* P-4m2 Si$_{3}$Ge with 3.8×10²⁰ Bi atoms/cm³ occupying 3.12% of the Ge positions, ordered alloy phase, periodic dopants in the neutral charge state, undoped r2SCAN lattice vectors, spin-orbit effects omitted: TASK on r2SCAN geometries (remark: not checked against measurements) energy of the conduction valley at 0.33 of the way from Γ to Z relative to the band edge (undoped host) 0.254 eV, change on doping in the energy of the conduction valley at 0.33 of the way from Γ to Z relative to the band edge 0.108 eV
* P-4m2 Si$_{3}$Ge with 3.8×10²⁰ C atoms/cm³ occupying 1.04% of the Si positions, ordered alloy, q = 0 dopants in a periodic supercell, 4 Si first neighbours, undoped-host r2SCAN lattice parameters, -42m site symmetry, scalar-relativistic: TASK on r2SCAN geometries (remark: not checked against measurements; another form is close in energy, and other methods may prefer it) energy of the conduction valley at 0.33 of the way from Γ to Z relative to the band edge (undoped host) 0.254 eV, change on doping in the energy of the conduction valley at 0.33 of the way from Γ to Z relative to the band edge 0.021 eV
* P-4m2 Si$_{3}$Ge with 7.5×10²⁰ Se atoms/cm³ occupying 6.25% of the Ge positions, ordered alloy phase, periodic dopants in the neutral charge state, undoped r2SCAN lattice vectors, spin-orbit effects omitted: HSE06 on r2SCAN geometries (remark: not checked against measurements; its carriers are neither clearly free nor bound) energy of the conduction valley at 0.33 of the way from Γ to Z relative to the band edge (undoped host) 0.179 eV